First-principles data

At the rev-vdW-DF2//r²SCAN+rVV10 level, the reaction Hf* + 4 F* → Hf vacancy + HfF4(g) at a top Hf atom (originally bonded to 6 F) on HfF4(100) (1.52 nm² cell) (remark: not checked against measurements) shows an energy to desorb the etch product of 2.69 eV.
At the a mean-field microkinetic model on rev-vdW-DF2 (worse than guessing on published processes) level, plasma-free, thermal ALD of MnP-type RhSi on its own Si-terminated (011) face (indexed with b < a < c), dosing [RhCl(PF₃)₂]2 before Si₃H₈ (doses: 10 Pa for 2 s then 100 Pa for 10 s, with 5 s purges) (remark: this model missed its lab check; growth from the precursor alone may be false; some by-products' volatility is assumed; saturation is unsure, as dense layers rebuild the surface; self-limited growth) shows a net number of Rh atoms deposited per unit area per cycle at 300 °C of 3.1 atoms/nm² and a net number of Si atoms deposited per unit area per cycle at 300 °C of 4.2 atoms/nm².
According to HSE06 ΔSCF on r²SCAN+rVV10 geometries, a Cl atom (bonded to Ti of the surface) of the adsorbed product of the step MoO2Cl2 → MoO2Cl* + Cl* on bare anatase TiO2(101) (coverage 0.86 per nm²) (remark: its lab check passed, but had no case like this; the product may have lower forms) has a Cl 2p3/2 binding energy (referenced to the vacuum level of the adsorbate-free surface, calibrated to one measured line) of 203.21 eV.
At the harmonic transition-state theory on RPBE//rev-vdW-DF2 level, bond scission in CHCCHCHC* giving CCHCHC* and CH* on C49-TiSi₂(021) terminated by Si atoms (lattice constants a < c < b) (remark: the barrier may be too low, as DFT didn't follow the whole path) shows a lg(k_fwd/s⁻¹) at 200 °C of -2.1, a lg(k_fwd/s⁻¹) at 300 °C of 0.7, a lg(k_fwd/s⁻¹) at 400 °C of 2.6 and a log10 of the reverse rate constant in s⁻¹ at 300 °C, per site at unit coverages of -1.6.
At the PBEsol + transition-state theory with r²SCAN vibrations level, the Al adatom on Al-terminated CsCl-type RhAl(111) (ideal cut, lowest-energy termination) (remark: the same calculation in r2SCAN missed its lab check on pure metals' adatoms; this ideal face wouldn't be stable in equilibrium) shows a log10 D of the defect itself, not weighted by its concentration, in cm²/s at 300 °C of -9.7.
According to ωB97M(2)//PBE0-D3(BJ), the gas-phase reaction Zr(CH2SiMe3)(NMe2)3 → Zr(NMe2)3 + CH2SiMe3 (remark: not checked against measurements) has a DH_298 (bond dissociation enthalpy) of 325.4 kJ/mol.
According to PBE0-D3(BJ)//ωB97X-D3(BJ), an intermediate of the gas-phase abstraction MoO2I2 + H → MoO2I + HI (doublet, with both the old and the new bonds) (remark: not checked against measurements) has a relative enthalpy ΔH at 298 K (isolated reactants taken as zero) of -68.2 kJ/mol.
At the transition-state theory on rev-vdW-DF2//r²SCAN+rVV10 level, the reaction F* + BF2* → BF3 (ligand's removal by a reducing agent's fragment; following BF3 → BF2* + F*; the grafted B is bonded to two W of the surface) on pristine W(110) surface (1.13 nm² supercell) (remark: not checked against measurements; the products lie above the transition state) shows a base-10 logarithm of the barrier-crossing rate constant in s⁻¹ at 100 °C of 9.6, a base-10 logarithm of the barrier-crossing rate constant in s⁻¹ at 200 °C of 10.2, a base-10 logarithm of the barrier-crossing rate constant in s⁻¹ at 300 °C of 10.6 and a base-10 logarithm of the barrier-crossing rate constant in s⁻¹ at 400 °C of 10.9.
According to r²SCAN-D4//PBE0-D3(BJ), the gas-phase reaction GaPh3 → GaPh2 + Ph (remark: not checked against measurements) has a DH_298 (bond dissociation enthalpy) of 341.1 kJ/mol.
According to LAK, O_i defect in a TiN(001)/a-SiO₂/TiN(001) capacitor stack with an added O areal density of 1.7 nm⁻² (2.0 Å from the outermost electrode layer at interface 1, areal density 8.6×10¹³ cm⁻²) (remark: one site in one model; only its sign was checked against measurements) has a change in electron barrier height, ΔΦB,n (positive = higher EWF) of 0.38 eV.
According to HSE06 on r²SCAN geometries, Ge in Fd3̄m (uniaxial strain ⊥ (110), zero transverse strain) (remark: not checked against measurements) has a uniaxial-strain theoretical strength σth (estimated at the strain of the r²SCAN stress peak) of 15.8 GPa.
According to ωB97M-V//ωB97X-D3(BJ), the As(NH₂) + H⁺ + 2e⁻ channel in the electron ionization of gas-phase AsH(NH₂) (remark: not checked against measurements; a ground state's spin is unsure) has a thermochemical threshold Eth(0 K) of 16.35 eV.
According to HSE06-D3//r²SCAN+rVV10, ClF₃ on 1 ML H-capped Si(111) (one H atop each top Si) (adsorbed without dissociation, 0.87/nm²) (remark: not checked against measurements; at best metastable, as a reacted form is lower in r2SCAN+rVV10) has an energy of adsorption, negative when adsorption is favorable of -0.19 eV.
At the HSE06 on r²SCAN+rVV10 geometries level, zinc- and silicon-codoped wurtzite GaN, with 16.7% and 16.7% of cation sites occupied, respectively (zero stress, one Ga₃₂Zn₈Si₈N₄₈ SQS supercell, coherent switching path through the planar layered-hexagonal structure) (remark: not checked against measurements) shows a ferroelectric switching energy barrier of 484.3 meV per formula unit.
At the LAK ΔSCF on r²SCAN geometries level, the metal atom (of those within 4 Å) whose 1s level changes most at an O vacancy (charge +2) in non-crystalline Ga-Zn oxide of metal composition Ga:Zn = 2:1 (remark: not checked against measurements; a learned potential made the glass; without the cell's charged background, about 0.2 eV higher per unit of positive charge; some sites include a lasting rearrangement of the glass) shows a mean shift in Zn 2p core-electron binding energy (ΔCEBE) across 4 sites where the atom is zinc, measured from that element's average in the defect-free film of 0.20 eV, a Zn 2p CLS (min. of 4 Zn sites, site BE minus average Zn BE in the defect-free film) of -0.42 eV and a Zn 2p chemical shift with respect to the average Zn 2p binding energy in the defect-free film, highest of 4 sites where that atom is zinc of 0.55 eV.
At the HSE06 + Boltzmann transport with a constant relaxation time level, BaPdSi in P2₁3 (at the r2SCAN equilibrium geometry) (remark: the same calculation in r2SCAN missed its lab check on Hall coefficients for a constant mean free path) shows an ordinary RH at 295 K (low-field limit, negative if electron-like) of 13.0 ×10⁻¹⁰ m³/C.
At the HSE06 level, interstitial H near the interfaces of the HfO₂/SiO₂/Si(110) structure (2.7 Å into the amorphous SiO2 from interface 3, the second interface of SiO2 with HfO2, bonded to 1 O at charge +1, bonded to 2 Hf at charge -1, Fermi level at the VBM of Si, against H2 molecules) (remark: one site in one model; not checked against measurements) shows a formation energy of the 0 charge state of 2.28 eV.
According to HSE06 ΔSCF on r²SCAN+rVV10 geometries, an O atom (in C4H8O; bonded to C, and to Si of the surface; accepting an H bond from O) of reacted butanal (inserted into a surface Si-O bond) on OH-terminated amorphous SiO₂ (4.1 OH nm⁻²) (adsorbate coverage of 0.69 per nm²) (remark: not checked against measurements; one small patch, and a learned potential made the glass; the surface is metastable, as it has a lower form; other products may be lower) has a core-level O 1s binding-energy shift (relative to O bonded to C in gaseous butanal) of 0.25 eV.
According to rev-vdW-DF2, a substitutional I impurity at a lattice site 2.2 Å beneath the (0001) surface of Ti (remark: this method missed its lab check on pure metals; magnetic, but relaxed without spin) has a substitutional formation energy E_f (μ_I from gaseous HI minus 1/2 H₂, μ_Ti from bulk solid Ti) of 0.83 eV.
According to transition-state theory with Eckart tunneling on r²SCAN-D4//ωB97X-D3(BJ), SiHCl₃ + HN(CH₃)₂ → SiCl₃N(CH₃)₂ + H₂ (gas-phase protonolysis) (remark: the same calculation in ωB97M-V missed its lab check on rates) has a decadic logarithm of the reaction rate constant in cm³ per molecule per second at 100 °C in the high-pressure limit of -29.2, a decadic logarithm of the reaction rate constant in cm³ per molecule per second at 200 °C in the high-pressure limit of -26.3, a decadic logarithm of the reaction rate constant in cm³ per molecule per second at 300 °C in the high-pressure limit of -24.3 and a decadic logarithm of the reaction rate constant in cm³ per molecule per second at 400 °C in the high-pressure limit of -22.9.
At the rev-vdW-DF2 on r²SCAN+rVV10 geometries level, the reaction Si-O + NH3 → Si-NH2 + H-O of one molecule with one Si-O bond in Al₂SiO₅ in non-crystalline form (at one 1.6 Å bond selected for low product energy, attacked Si coordinated by 4 O, leaving O by 1 Si and 1 Al, Si–O–Al angle 156°) (remark: the same calculation in r2SCAN+rVV10 missed its lab check on reaction energies; a learned potential made the glass; other bonds change too; the search is unsure in glasses with a metal) shows a ΔrE relative to the infinitely separated molecule and glass, negative if exoergic of -0.60 eV.
At the r²SCAN level, interstitial H next to interstitial H in hexagonal La2O3 in P-3m1 (in its lowest form at each charge) (remark: not checked against measurements) shows a P_min (q = +2, EF at VBM), lowest principal value of the elastic dipole tensor Pij (P > 0 for expansion) of 8.4 eV, an intermediate principal value of the elastic dipole tensor (positive = expansive) for charge state +2, Fermi level at the VBM of 11.1 eV and a most positive principal value of the elastic dipole tensor for charge state +2, Fermi level pinned at the VBM (positive for an expansive defect) of 16.1 eV.
According to ωB97M-V//r²SCAN+rVV10, MoO2Cl2 adsorbed on a full inhibitor layer of butanethiol (bound by BuSH + OH* → C4H9S* + H2O; 3.3 per nm²), less one molecule per cell, on amorphous HfO₂ surface with an OH density of 6.7 nm⁻² (surface cell area 1.19 nm²) (remark: not checked against measurements; one patch of a glass that a learned potential made) has a non-dissociative adsorption energy (negative if bound) of -1.25 eV.
At the r²SCAN level, wurtzite GaN with Mg on 12.5% of the cation sites and Zr on 12.5% of the cation sites (stress-free, one quasi-random Ga36Mg6Zr6N48 cell, lowest unconstrained path found for polarization reversal in 48 formula units) (remark: not checked against measurements) shows a ferroelectric switching energy barrier of 83.4 meV per formula unit.
According to HSE06, a pair made of a vacancy on the O sublattice and a vacancy on the Zn sublattice in zincite (OZn) (charge +1, spin 1/2, about C1 symmetry, nucleus: Zn with 4 O at 1.93 to 2.00 Å, 2.0 Å from the atom with the most spin, the higher in isotropic coupling's size of 2 such) (remark: the isotropic part lacks core polarization) has a ⁶⁷Zn isotropic hyperfine interaction A_iso of -18.8 MHz and a b(⁶⁷Zn) (hyperfine convention A∥ = a + 2b) of 2.37 MHz.
According to rev-vdW-DF2 with HSE06 band edges, Au on Ga's site in beta-Ga2O3 in C2/m (on the 4i site with 6 O neighbours at a mean 2.00 Å, with the pure elements as reservoirs) (remark: not checked against measurements) has a ΔHf (EF = E_VBM + Eg/2) of 6.22 eV and a favoured charge state with the Fermi energy at the middle of the band gap of 1 e.
At the PBEsol level, Si-for-Ru substitution at the Σ7 [1̄11] (321) symmetrical tilt GB of RuAl (CsCl prototype) (solute concentration per unit boundary area: 1.0 nm⁻²) (remark: not checked against measurements) shows a segregation energy from the same sort of site in bulk RuAl (negative if bound) at the most stable site of -1.16 eV.
At the r²SCAN with HSE06 band edges level, O-site C in O₂Zr in Pca2₁ (occupying 4a, 3 Zr + 1 O coordination at an average 2.23 Å, most favourable growth limit (C at 0 eV, O at -4.59 eV relative to the elements)) (remark: not checked against measurements) shows a defect formation energy ΔHD,q (q = -2, EF = EV) of 10.49 eV and a ΔHf (EF = E_VBM + Eg/2) of 3.82 eV.
At the rev-vdW-DF2//r²SCAN+rVV10 level, atomic O adsorbed on fluorinated α-Al2O3(0001), with 5.1 terminal F and 5.1 bridging F per nm² (coverage 0.73 per nm²) (remark: not checked against measurements; a bond of the surface opens) shows an energy of adsorption, negative when adsorption is favorable of -1.70 eV and an adsorption energy per half O₂ molecule consumed, free O₂ as reference of 1.38 eV.
At the r²SCAN level, an In atom (bonded to 6 O; 3.62 Å from the defect) at an O vacancy holding one H (charge -1; as H on metal; the missing O was bonded to 2 In and 2 Zn; nearest metals Zn at 1.5 Å, In at 2.1 Å, In at 2.2 Å, Zn at 2.4 Å and In at 3.4 Å) in amorphous indium gallium zinc oxide with an atomic ratio of In:Ga:Zn = 2:1:1 (remark: not checked against measurements; a learned potential made the glass; it may ionize in a larger cell; metals trap two of the electrons, and in HSE06 such forms are almost never as stable as charge +1; without the cell's charged background, about 0.2 eV higher per unit of positive charge; with the core hole its sign may differ) shows an initial-state ΔBE(In 1s) vs. the In mean in the defect-free film of 0.09 eV and a change in the atom's initial-state In 1s binding energy on introducing the defect of -0.04 eV.
At the r²SCAN with HSE06 band edges level, Rh on Al's site in zinc-blende AlAs in F-43m (remark: less sure for a partly filled d or f shell) shows an acceptor ionization energy (0/1-) of 1.39 eV and an Ec − ε(0/1-) of 0.70 eV.
At the transition-state theory on HSE06-D3(BJ)//r²SCAN+rVV10 level, the reaction Cl* + H* → HCl(g) (recombinative desorption) at the two atoms of one dimer (Si-Cl and Si-H) on H-precovered Si₀.₂₅Ge₀.₇₅(001)-(2×1), reaction site excepted (2.51 nm² supercell) (remark: r2SCAN+rVV10 missed its lab check on barriers; one random arrangement of the alloy; the products lie above the transition state) shows a base-10 logarithm of the barrier-crossing rate constant in s⁻¹ at 300 °C of -9.2, a base-10 logarithm of the barrier-crossing rate constant in s⁻¹ at 400 °C of -5.7 and a base-10 logarithm of the barrier-crossing rate constant in s⁻¹ at 500 °C of -3.2.